formula  space group  system  theory  remark  result
L12 Rh₃Ta  Pm-3m, no. 221  +2.25% shear, axes [110] and [001]  HSE06 hybrid DFT  without LO-TO splitting  highest optical phonon frequency at Γ 254 cm⁻¹
Ni₂PtCoFe₂  P4mm, no. 99  -2.4% biaxial strain in (110), no Poisson relaxation  HISS  doubtful: it relaxed to a cell whose proportions differ from the given one's by over 8%  density of states within about 0.2 eV of the Fermi energy 0.298 states/eV per atom; degree of spin polarisation around EF -33.48 %; highest spin moment of any atom 3.464 Bohr magnetons; E_strain -6.180 meV per atom; average in-plane normal stress (+ tensile, − compressive) -7.005 GPa
Al₂CaTe₄  I422, no. 97  fixed SrAl₂Te₄ cell  r2SCAN meta-GGA  -  calculated energy gap 1.8 eV
Sn₂NiAuPd  P3m1, no. 156  -0.5% isotropic strain within the (10-10) plane  HSE06 hybrid DFT  -  volume per atom 18 A^3/atom
Al₅N₂As₃  Imm2, no. 44  fixed Ga₅N₂As₃ cell  HSE06 hybrid DFT  -  density of states within about 0.2 eV of the Fermi energy 0.020 states/eV per atom
Cd2Hg2ZnSe5  R3m  -  mBEEF  doubtful: it includes the strain energy of another functional's geometry  enthalpy of formation -0.5 eV atom⁻¹
NaK₇Se₄  P-43m, no. 215  -  DFT (PBEsol)  doubtful  reciprocal of the direction-averaged inverse hole effective mass 2.958 m_e
SrBaF₄  P4/mmm, no. 123  1:1 superlattice  DFT (PBEsol)  -  enthalpy of formation -3.9 eV atom⁻¹
AgLiAu₆  Cmmm, no. 65  +1.5% strain along the [010] axis, no transverse cell relaxation  MACE-MPA-0 (machine-learned potential)  -  softest optical mode frequency at q = 0 (negative if unstable) 44.94 cm⁻¹
Ba2SrV2O8  R-3m  -  AK13  -  reciprocal of the direction-averaged inverse hole effective mass 3.272 m_e
Nb₃Ti  P4/nmm, no. 129  -  vdW-DF3-opt2  -  density of states within about 0.2 eV of the Fermi energy 1.728 states/eV per atom
ZrKF₅  Immm, no. 71  -  DFT (PBEsol)  without LO-TO splitting  highest optical phonon frequency at Γ 593 cm⁻¹
AlCo₂Ta  P4/mmm, no. 123  -  DFT (PBEsol)  -  θD from the mean sound velocity 437.5 K
Cu3BiTe4  C2/m  -  PET-OMAD-S (machine-learned potential)  -  softest optical mode frequency at q = 0 (negative if unstable) -26.31 cm⁻¹
Mg2Zn3Te5  I-4m2  +1.5% uniaxial strain along [110]  DFT (PBEsol)  -  softest optical mode frequency at q = 0 (negative if unstable) 31.55 cm⁻¹; one-third of the trace of the high-frequency dielectric tensor 7.526; directionally averaged long-wavelength refractive index 2.743
Cd₆S₅Se  R3m, no. 160  -  HSE06 hybrid DFT  -  calculated energy gap 1.7 eV
Zn₂BeMgO₄  I-42m, no. 121  -  r2SCAN meta-GGA  -  softest optical mode frequency at q = 0 (negative if unstable) 170.5 cm⁻¹
CdZn3Se3Te  R3m  -  r2SCAN meta-GGA  -  volume per atom 26 A^3/atom
InGa4P3Sb2  R3m  +3% biaxial strain in the (0001) plane  r2SCAN meta-GGA  -  volume per atom 26 A^3/atom
CsCl-type MgO  -  -  RPA@r2SCAN  -  relative energy (rocksalt phase = 0) 809.0 meV per atom
In₂Sc₃YN₆  P3m1, no. 156  -  DFT (PBEsol)  -  me* 0.33 m_e
ScLuS₂F₂  Imma, no. 74  -  PBE0+SOC  -  Hill shear modulus 49.08 GPa; modulus of elasticity (Hill average) 129.8 GPa; maximum zone-centre vibrational frequency of the computational cell 416.8 cm⁻¹; energy relative to the composition-weighted average of ScSF and LuSF in their P4/nmm forms 15.59 meV per atom; polycrystalline Poisson's ratio ν (Hill average) 0.322; isotropic aggregate VP 5.534 km/s
LaSi₂NbO₈  I-4m2, no. 119  -  DFT (PBEsol)  -  directionally averaged long-wavelength refractive index 2.151; extraordinary minus ordinary refractive index 0.086
Zr2PdAl3  R-3m  -  HSE06 hybrid DFT  without LO-TO splitting  highest optical phonon frequency at Γ 450 cm⁻¹
Ruddlesden-Popper Fe₂Sr₃O₆  I4/mmm, no. 139  +4.5% shear, axes [001] and [110]  DFT (PBEsol)  not the ground state  softest optical mode frequency at q = 0 (negative if unstable) 87.66 cm⁻¹
GaSb₄P₂As₃  I-4m2, no. 119  -  SCAN+rVV10  -  density of states within about 0.2 eV of the Fermi energy 0.326 states/eV per atom
CdBeO₂  I-42d, no. 122  P = 12 GPa  DFT (PBEsol)  -  volume per atom 10 A^3/atom
CuZr₄Mg  P4/mmm, no. 123  -  r2SCAN+SOC  -  volume per atom 21 A^3/atom
Co₂MnMg  P4/mmm, no. 123  -2.25% biaxial strain in (001), no Poisson relaxation  TM  -  density of states within about 0.2 eV of the Fermi energy 0.680 states/eV per atom; mean carrier speed at the Fermi energy 2.444 10⁵ m/s; degree of spin polarisation around EF 57.44 %; highest spin moment of any atom 2.033 Bohr magnetons; E_strain 13.49 meV per atom; average in-plane normal stress (+ tensile, − compressive) -8.725 GPa
Al₂SrS₄  I422, no. 97  -  r2SCAN+D3(BJ)  -  softest optical mode frequency at q = 0 (negative if unstable) 63.86 cm⁻¹; one-third of the trace of the high-frequency dielectric tensor 4.302; directionally averaged long-wavelength refractive index 2.074; extraordinary minus ordinary refractive index 0.104
Cd₃Mg₂S₅  R3m, no. 160  P = 2 GPa  HSE06 hybrid DFT  -  calculated energy gap 2.8 eV
Al₂CuV  P4/mmm, no. 123  -  HISS  -  softest optical mode frequency at q = 0 (negative if unstable) 190.9 cm⁻¹